Simulation summary

| crystal | space group | system | theory | remark | result |
|---|---|---|---|---|---|
| amorphous 3:1:2 indium-gallium-zinc oxide | - | Zn atom (bonded to 4 O; 3.92 Å from the defect) at an O vacancy (charge +2; the missing O was bonded to 3 In and 1 Zn; nearest metals Zn at 1.9 Å, In at 2.3 Å, In at 2.4 Å, In at 2.6 Å and In at 3.4 Å) | LAK on r²SCAN geometries | such values missed their lab check; a learned potential made the glass; includes a lasting rearrangement of the glass | C_Q(⁶⁷Zn) -30.7 MHz |
| elementary step CH₃NH₂* + * → CH₃* + NH₂* on Ru(0001) | - | - | r²SCAN+rVV10//rev-vdW-DF2 | the same calculation in rev-vdW-DF2 missed its lab check | forward activation barrier from the adsorbed reactant 2.07 eV; transition-state energy relative to the gas-phase reactant 0.55 eV |
| cubic yttrium(III) oxide | Ia3̄, cubic | Y vacancy (V_{Y}), charge 0, spin 1/2, on the Y site with 6 O at a mean 2.28 Å, about C2 symmetry, nucleus: O with 4 Y at 2.29 to 2.31 Å, 2.87 Å from the atom with the most spin, mean of 2 alike | HSE | - | ¹⁷O A-tensor eigenvalue of smallest magnitude -0.15 MHz; principal component of A(¹⁷O) with the second-largest magnitude -0.19 MHz; ¹⁷O HFC principal value Aii (greatest in magnitude) -9.49 MHz; core spin-polarisation contribution to A_iso(¹⁷O) 2.45 MHz |
| 3C-carborundum | F4̄3m, cubic | Te dopant on a C site (Te_{C}), defect charge +1, spin moment 1 μB, phonon-electron scattering not included | r²SCAN + T-matrix and Boltzmann transport | this method missed its lab check on dopants that give free carriers; the defect's scattering is probably a little low; leaves out scattering by the defect's spin or reorientation; may not be converged in the phonon mesh | number density of defects degrading the 300 K lattice thermal conductivity by 10% 1.7e+18 per cm³; number density of defects degrading the 300 K lattice thermal conductivity by 50% 4.4e+19 per cm³ |
| Mo(110), with half a layer of O in threefold hollows (2×1) | - | surface Mo atom (bonded to 2 O, H and 10 Mo; 1.1 Å below the adsorbate-free surface's top heavy atom) beside reacted SiHMe3 (split into C3H9Si (on O) and H (on Mo)), coverage 0.89 per nm² | r²SCAN+rVV10 | other products may be lower | Mo-O bond length (min) 2.04 angstrom; longest Mo-O bond distance 2.06 angstrom; internuclear distance of the molybdenum-hydrogen bond 2.06 angstrom; length of the shortest molybdenum–molybdenum bond 2.65 angstrom; d_max(Mo–Mo) 3.20 angstrom |
| amorphous SiO₂ surface bearing 4.1 OH groups per nm² | - | reaction O-[C3H9Si]* + AlEt3 → O-AlEt2* + [C3H9Si]Et (AlEt3 = triethylaluminium) at a full inhibitor layer of (dimethylamino)trimethylsilane (bound by SiMe3(NMe2) + H* → SiC3H9* + C2H7N; 2.8 per nm²), less one molecule per cell,, 1.45 nm² periodic slab, gas held at 10 Pa | transition-state theory on ωB97M-V//r²SCAN+rVV10 | not checked against measurements; one patch of a glass that a learned potential made; the slab has a lower form; with estimated vibrations | log k (base 10, k in s⁻¹) for the surface reaction from the adsorbed state at 250 °C -9.1 |
| wet-etch step in which HCl in water breaks the Ge-Te bond of the GeTe cluster model GeH₂(OH)-TeGeH₃ | - | 1 M pre-complexed etchant, +3 explicit H2O, direct reaction, no adduct formed | r²SCAN-D4/SMD//B3LYP-D4 | this method missed its lab check; the change with temperature is unreliable | per-bond log10 TST rate (rate in s⁻¹) for 1 M preassociated etchant at T = 80 °C 3.0 |
| an isolated pair of neutral Ba and Hf atoms | - | lowest electronic state found, spin-unrestricted | scalar-relativistic r²SCAN | - | net number of unpaired spins at a separation of 1.1 Å 2; net number of unpaired spins at a separation of 1.2 Å 2; net number of unpaired spins at a separation of 1.3 Å 4; net number of unpaired spins at a separation of 1.4 Å 4; net number of unpaired spins at a separation of 1.5 Å 4; net number of unpaired spins at a separation of 1.6 Å 4 |
| Si–O bond-breaking reaction of water with SiF₃-OSi(OH)₃ (a cluster mimicking SiO₂) promoted by H₂PO₄⁻(aq) | - | 3 added explicit waters, c(etchant) = 1 mol/L, along the associative path | ωB97M-V/C-PCM//B3LYP-D4 | this method missed its lab check | reactant-complex free energy at 25 °C, referenced to the free reactants -3.6 kJ/mol; Gibbs energy change from the separated reactants to the first intermediate (adduct) at 25 °C -11.5 kJ/mol; ΔG of the second intermediate vs. separated reactants (adduct, 25 °C) -32.2 kJ/mol; Int3 adduct free energy vs. free reactants (25 °C) 22.9 kJ/mol; ΔG(isolated reactants → Si–O cleavage TS4) at 25 °C 24.0 kJ/mol; free energy of the product complex with respect to the isolated reactants at 25 °C 6.4 kJ/mol |
| m-hafnium dioxide | - | F in an interstitial position paired with H in an interstitial position (Fᵢ–Hᵢ), charge -1, spin 1/2, about C1 symmetry, nucleus: Hf with 7 O at 2.07 to 2.25 Å, 3.19 Å from the atom with the most spin | PBEsol on HSE06 geometries | this charge is never the stable one | net unpaired spin inside the atomic Voronoi polyhedron 0.138 electrons |
| formation of Au(N₂)⁻ and Cl from the weakly bound fragment complex AuCl(N₂)⁻ in the gas phase | - | - | ωB97M-V//ωB97X-D3(BJ) | not checked against measurements; unsure, as CCSD(T) disagrees | dissociation energy at 0 K 3.13 eV |
| t-phase ZrO₂ (space group P42/nmc) | - | lattice-matched to the polar phase's (111) plane under +3% biaxial strain, in its own preferred orientation by energy | HSE06 on r²SCAN+rVV10 geometries | not checked against measurements; the tetragonal cell is distorted, and is tetragonal only on average; the atoms moved further after the cell was relaxed, which leaves some stress | calculated band gap 5.49 eV |
| elementary step C₂H₆* + * → C₂H₅* + H* on tetragonal MoSi₂(112) with Si termination | - | - | harmonic transition-state theory on RPBE//rev-vdW-DF2 | - | log10 of the reverse rate constant in s⁻¹ at 300 °C, per site at unit coverages -5.3; base-10 logarithm of the reactive sticking coefficient at 300 °C -16.0 |
| amorphous 3:1:1 indium-gallium-zinc oxide | - | In atom (bonded to 5 O; 3.48 Å from the defect) at an O vacancy holding two H (charge 0; as two H on metals; the missing O was bonded to 1 In and 3 Zn; nearest metals Zn at 1.9 Å, Zn at 2.1 Å, In at 2.1 Å, Zn at 2.8 Å and Zn at 3.3 Å) | LAK on r²SCAN geometries | such values missed their lab check, which had only other elements; a learned potential made the glass | nuclear quadrupole interaction constant C_Q(¹¹⁵In) 216 MHz |
| gaseous Ti(NHMe)(OMe)3 | - | name: trimethoxo(methylamido)titanium | ωB97M-V//ωB97X-D3(BJ) | - | Ti 3d character of the added electron's orbital in the geometry-optimised anion 83 %; O 2p character of the added electron's orbital in the geometry-optimised anion 5 %; contribution from outside the free atoms' occupied shells to the extra electron's orbital in the optimised anion 7 %; root-mean-square radius of the excess electron's orbital at the optimized anion geometry 1.2 angstrom |
| gas-phase dissociative electron attachment e⁻ + MoCpH(CO)3 → MoH(CO)3⁻ + Cp | - | - | B2GP-PLYP-D3(BJ)//ωB97X-D3(BJ) | not checked against measurements | 0 K thermochemical threshold energy 2.13 eV |